Computed values

According to r2SCAN, diffusion of the pair of substitutional Cl and a vacancy on Al sites along the Σ5 (310)[001] symmetric tilt grain boundary in CsCl-type NiAl (remark: not checked against measurements) has a segregation energy referenced to the identical defect in bulk NiAl (negative values favor segregation) of -2.39 eV.